Computed values

| Crystal | Case | Theory | Remark | pre-reaction adsorption energy (negative = energetically favorable) [eV] | Reaction energy from separated reactants to separated products [eV] | Reaction energy from separated reactants to separated products at the most favorable site found [eV] |
|---|---|---|---|---|---|---|
| α-cristobalite SiO₂(101) surface with 4.9 single silanol groups/nm² | reaction O-BCl2* + N2H4 → O-BCl(NHNH2)* + HCl (co-reactant's ligand exchange; following O-H* + BCl3 → O-BCl2* + HCl; the grafted B is bonded to one O of the surface), simulation cell of area 1.63 nm² | HSE06-D3(BJ)//r2SCAN+rVV10 | not checked against measurements | -1.75 | -0.38 | -0.74 |